First-principles data

| Crystal | Symmetry | Case | Method | Remark | Result |
|---|---|---|---|---|---|
| FeCoSi | P-62m | - | HSE06 | - | near-Fermi-level density of states (DOS, window half-width ≈ 0.2 eV) 0.199 states/eV per atom; spin polarization P close to the Fermi level -26.88 %; maximum atom-resolved spin moment 2.750 μB |
| BaPd$_{2}$Sn$_{2}$ | P4/nmm | (100) face, 4.7 Å film | HSE06 | doubtful: it includes the strain energy of another functional's geometry | E$_{surf}$ 0.71 J/m² |
| CaZn$_{2}$GaAl | I$\bar{4}$m2 | - | PET-OMat-S (machine-learned potential) | - | G$_{Hill}$ 25.54 GPa; modulus of elasticity (Hill average) 66.63 GPa; c$_{11}$ 75.09 GPa; c$_{12}$ 37.52 GPa; c$_{13}$ 51.56 GPa; c$_{33}$ 88.75 GPa |
| YSc$_{4}$ | C2/m | neutral Sc antisite on the Y site (Sc$_{\mathrm{Y}}$), 30-atom cell | PBEsol | - | near-Fermi-level density of states (DOS, window half-width ≈ 0.4 eV) 1.763 states/eV per atom |